{"compound": "ScHBrI", "space_group": "P6₃mc", "method": "r2SCAN+D3(BJ)", "remark": "without LO-TO splitting", "maximum zone-center phonon frequency (no LO-TO splitting) [cm^-1]": 928}
{"compound": "PdNb", "space_group": "Pmma", "method": "DFT (PBEsol)", "remark": "without LO-TO splitting", "maximum zone-center phonon frequency (no LO-TO splitting) [cm^-1]": 219}
{"compound": "SnPb₅S₂Te₄", "space_group": "Pm", "system": "biaxial ε_∥ = -3.6%, (100) plane", "method": "DFT (PBEsol)", "remark": "without LO-TO splitting", "maximum zone-center phonon frequency (no LO-TO splitting) [cm^-1]": 191}
{"compound": "HgIn4As4Se", "space_group": "R3m", "system": "on the lattice of HgIn4As4S", "method": "SevenNet-l3i5+D3(BJ) (machine-learned potential)", "remark": "without LO-TO splitting", "maximum zone-center phonon frequency (no LO-TO splitting) [cm^-1]": 220}
{"compound": "CoHfGe₂", "space_group": "P4/nmm", "system": "+4.5% (110) biaxial strain, out-of-plane dimension fixed", "method": "DFT (PBEsol)", "remark": "without LO-TO splitting", "maximum zone-center phonon frequency (no LO-TO splitting) [cm^-1]": 286}
{"compound": "Cd3Hg2S4Te", "space_group": "Imm2", "system": "+3% biaxial strain in the (100) plane, other dimensions held", "method": "PET-MAD-S 1.6 (machine-learned potential)", "remark": "without LO-TO splitting", "maximum zone-center phonon frequency (no LO-TO splitting) [cm^-1]": 244}
{"compound": "NiCo₂Ru₂", "space_group": "P2/m", "system": "biaxial ε_∥ = -2%, (001) plane", "method": "CHGNet 0.3.0 (machine-learned potential)", "remark": "without LO-TO splitting", "maximum zone-center phonon frequency (no LO-TO splitting) [cm^-1]": 231}
{"compound": "InAuMg₂", "space_group": "P4/mmm", "method": "DFT (PBEsol)", "remark": "without LO-TO splitting", "maximum zone-center phonon frequency (no LO-TO splitting) [cm^-1]": 267}